{"compound": "6H-rubidium nickel trifluoride", "method": "r2SCAN+U shifted to the HSE06 gap", "onset of direct absorption at 1 per μm [eV]": 6.40, "theoretical onset above band gap [eV]": 0.25, "onset of direct absorption at 10 per μm [eV]": 6.56, "direct absorption at 589 nm [per μm]": 0.00, "efficiency of an ideal solar cell 0.5 μm thick by direct absorption [%]": 0.0}
{"compound": "monoclinic SrDyF5", "space_group": "C2/c", "method": "r2SCAN shifted to the HSE06 gap", "remark": "4f levels left out", "onset of direct absorption at 1 per μm [eV]": 9.63, "theoretical onset above band gap [eV]": 0.15, "onset of direct absorption at 10 per μm [eV]": 10.46, "direct absorption at 589 nm [per μm]": 0.00, "efficiency of an ideal solar cell 0.5 μm thick by direct absorption [%]": 0.0}
{"compound": "PuTi2O6", "space_group": "C2/m", "method": "r2SCAN shifted to the HSE06 gap", "onset of direct absorption at 1 per μm [eV]": 3.31, "theoretical onset above band gap [eV]": 0.27, "onset of direct absorption at 10 per μm [eV]": 4.88, "direct absorption at 589 nm [per μm]": 0.00, "efficiency of an ideal solar cell 0.5 μm thick by direct absorption [%]": 2.0}
{"compound": "orthorhombic C3H7NS", "space_group": "P212121", "method": "r2SCAN+rVV10 shifted to the HSE06 gap", "onset of direct absorption at 1 per μm [eV]": 4.23, "theoretical onset above band gap [eV]": 0.42, "onset of direct absorption at 10 per μm [eV]": 4.48, "direct absorption at 589 nm [per μm]": 0.00, "efficiency of an ideal solar cell 0.5 μm thick by direct absorption [%]": 0.1}
{"compound": "rhombohedral Cs8HBr4Cl3", "space_group": "R-3m", "method": "r2SCAN+rVV10 shifted to the HSE06 gap", "onset of direct absorption at 1 per μm [eV]": 4.37, "theoretical onset above band gap [eV]": 0.27, "onset of direct absorption at 10 per μm [eV]": 5.31, "direct absorption at 589 nm [per μm]": 0.00, "efficiency of an ideal solar cell 0.5 μm thick by direct absorption [%]": 0.0}
{"compound": "monoclinic NaBa2NpO6", "space_group": "C2/m", "method": "r2SCAN shifted to the HSE06 gap", "onset of direct absorption at 1 per μm [eV]": 3.71, "theoretical onset above band gap [eV]": 0.63, "onset of direct absorption at 10 per μm [eV]": 4.28, "direct absorption at 589 nm [per μm]": 0.00, "efficiency of an ideal solar cell 0.5 μm thick by direct absorption [%]": 1.2}
{"compound": "tetragonal Sr4GeSe5", "space_group": "I4", "method": "r2SCAN+rVV10 shifted to the HSE06 gap", "onset of direct absorption at 1 per μm [eV]": 3.30, "theoretical onset above band gap [eV]": 0.25, "onset of direct absorption at 10 per μm [eV]": 3.33, "direct absorption at 589 nm [per μm]": 0.00, "efficiency of an ideal solar cell 0.5 μm thick by direct absorption [%]": 2.1}
{"compound": "Na2Li8U11W2O44", "space_group": "P-1", "method": "r2SCAN shifted to the HSE06 gap", "onset of direct absorption at 1 per μm [eV]": 3.80, "theoretical onset above band gap [eV]": 0.51, "onset of direct absorption at 10 per μm [eV]": 4.23, "direct absorption at 589 nm [per μm]": 0.00, "efficiency of an ideal solar cell 0.5 μm thick by direct absorption [%]": 0.5}
{"compound": "rhombohedral Cs6OCl4", "space_group": "R-3c", "method": "r2SCAN+rVV10 shifted to the HSE06 gap", "onset of direct absorption at 1 per μm [eV]": 3.63, "theoretical onset above band gap [eV]": 0.27, "onset of direct absorption at 10 per μm [eV]": 4.31, "direct absorption at 589 nm [per μm]": 0.00, "efficiency of an ideal solar cell 0.5 μm thick by direct absorption [%]": 1.0}
{"compound": "K3GaF6", "space_group": "P21/c", "method": "r2SCAN shifted to the HSE06 gap", "onset of direct absorption at 1 per μm [eV]": 8.89, "theoretical onset above band gap [eV]": 0.38, "onset of direct absorption at 10 per μm [eV]": 9.28, "direct absorption at 589 nm [per μm]": 0.00, "efficiency of an ideal solar cell 0.5 μm thick by direct absorption [%]": 0.0}
{"compound": "Pb5(PO4)3I", "space_group": "P63/m", "method": "r2SCAN shifted to the HSE06 gap", "onset of direct absorption at 1 per μm [eV]": 4.21, "theoretical onset above band gap [eV]": 1.04, "onset of direct absorption at 10 per μm [eV]": 4.62, "direct absorption at 589 nm [per μm]": 0.00, "efficiency of an ideal solar cell 0.5 μm thick by direct absorption [%]": 0.1}
{"compound": "triclinic C12H10Cl2HgN4", "space_group": "P-1", "method": "r2SCAN+rVV10 shifted to the HSE06 gap", "onset of direct absorption at 1 per μm [eV]": 4.36, "theoretical onset above band gap [eV]": 0.11, "onset of direct absorption at 10 per μm [eV]": 4.52, "direct absorption at 589 nm [per μm]": 0.00, "efficiency of an ideal solar cell 0.5 μm thick by direct absorption [%]": 0.0}